With AM05, we obtain for the $\mathrm{Co_{Cu}}$ defect in CuGaTi$_2$O$_6$ (copper gallium titanium oxide) in R3 (substituted fraction x = 1/4) a computed highest occupied to lowest unoccupied eigenvalue gap of 0.267 eV.
With r²SCAN+D3(BJ), we obtain for an atomically thin sheet of In$_2$S$_3$ (indium sulfide) in Cm (2L) (remark: doubtful) an E$_{vac}$ − E$_{VBM}$ of 6.97 eV.
With GGA-PBEsol, we obtain for a (11$\bar{2}$0) slab of LiNbO$_2$ (lithium niobium oxide) in R3m (film 8.7 angstroms in thickness) an EA of 2.85 eV.
With r²SCAN+rVV10+SOC, we obtain for the $\mathrm{Pb_{Ga}}$ defect (site 2 of 2) in Ga$_3$AlAs$_2$Sb$_2$ in C2 (substituted fraction x = 1/12) (remark: doubtful: it includes the strain energy of another functional's geometry) a substitution energy E$_{sub}$ of 1.59 eV.
With HLE16, we obtain for the $\mathrm{Br_{S}}$ defect (site 1 of 3) in Zn$_8$S$_3$Se$_4$Te in Pm (substituted fraction x = 1/6) a computed largest gap near E$_F$ of 2.047 eV and a computed highest occupied to lowest unoccupied eigenvalue gap of 0.000 eV.
Calculations on intermetallic RuPtZnAl in F$\bar{4}$3m with r²SCAN+SOC yield a density of states within about 0.4 eV of the Fermi energy of 0.307 states/eV per atom.
Calculations on the (11-20) surface of BaIrGa2 in R-3m (4.3 Å film) with vdW-DF3-opt1 yield a density of states within about 0.2 eV of the Fermi energy of 0.682 states/eV per atom.
With optB88-vdW, we obtain for intermetallic Y$_2$Rh$_3$PdGa$_4$ in C222 a density of states within about 0.4 eV of the Fermi energy of 0.573 states/eV per atom.
With OFR2, we obtain for the neutral $\mathrm{Va_{V}}$ defect in GeCr$_2$VSe$_6$ in R3 (40-atom supercell) a density of states within about 0.4 eV of the Fermi energy of 0.325 states/eV per atom, a spin polarization near E$_F$ of 49.69 %, a net spin magnetic moment per cell of 29.01 Bohr magnetons and a largest atomic spin magnetic moment of 3.059 Bohr magnetons.
With GGA-PBEsol, we obtain for a (100) slab of Sr$_2$IrNiO$_6$ (strontium iridium nickel oxide) in I4/m (film 10.9 angstroms in thickness) a surface formation energy of 1.13 J/m2.
Calculations on NaMg$_2$AlS$_4$ (sodium magnesium aluminum sulfide) in I$\bar{4}$2m with HISS yield a computed E$_{gap}$ of 5.03 eV.
Calculations on intermetallic MgFeRhPt in F$\bar{4}$3m with PBEsol+DMFT yield a max. long-lived d moment (PM state) of 2.953 Bohr magnetons and a maximum short-time (τ = 0) d-shell moment of 3.072 Bohr magnetons.
With HSE, we obtain for intermetallic Ti$_2$PtAl$_3$ in Cmmm a computed E$_{gap}$ of 0.00 eV.
Calculations on intermetallic SrCuBi in R3m with HSE yield a density of states within about 0.2 eV of the Fermi energy of 0.066 states/eV per atom.
With HSE, we obtain for a (11$\bar{2}$0) slab of CaPuO$_4$ (calcium plutonium oxide) in R$\bar{3}$m (film 5.8 angstroms in thickness) (remark: doubtful: it includes the strain energy of another functional's geometry) a surface formation energy of 0.62 J/m2.
Calculations on the $\mathrm{In_{Al}}$ defect (10-fold site) in intermetallic Zr$_2$Al$_3$ in Fdd2 (substituted fraction x = 1/18) with DFT-LDA yield a density of states within about 0.4 eV of the Fermi energy of 0.591 states/eV per atom.
With r²SCAN+D3(BJ), we obtain for P$_2$Se$_3$ in P2$_1$/c a mean atomic volume of 25.2 Å³/atom.
With GGA-PBEsol, we obtain for intermetallic Y$_2$Ir$_3$CoGa$_4$ in P$\bar{4}$m2 a density of states within about 0.4 eV of the Fermi energy of 0.552 states/eV per atom.
Calculations on the neutral $\mathrm{Va_{V}}$ defect in KAg$_2$VO$_4$ (potassium silver vanadium oxide) in I$\bar{4}$2m (32-atom supercell) with GGA-PBEsol yield a computed largest gap near E$_F$ of 0.408 eV and a computed highest occupied to lowest unoccupied eigenvalue gap of 0.000 eV.
With HSE, we obtain for the $\mathrm{As_{Cu}}$ defect in Cu$_3$N (copper nitride) in Pm$\bar{3}$m (substituted fraction x = 1/24) (remark: doubtful: it includes the strain energy of another functional's geometry) a substitution energy E$_{sub}$ of 2.82 eV.
With vdW-DF2, we obtain for La substituting for Mg in MgCd3Zn2O6 in Pm (1 in 4) a computed largest gap near E$_F$ of 0.357 eV and a computed highest occupied to lowest unoccupied eigenvalue gap of 0.000 eV.
With r²SCAN, we obtain for intermetallic La$_5$FeAg$_2$ in Pbam (remark: doubtful: it includes the strain energy of another functional's geometry) a formation energy per atom of -0.04 eV atom⁻¹.
Calculations on the $\mathrm{Br_{Cl}}$ defect in KClF$_2$ in R$\bar{3}$m (substituted fraction x = 1/8) with r²SCAN+D3(BJ)-ATM yield a substitution energy E$_{sub}$ of -0.47 eV.
With HSE, we obtain for intermetallic NiAu$_4$Zn$_3$(110) in P4/mmm (film 6.6 angstroms in thickness) a computed E$_{gap}$ of 0.00 eV.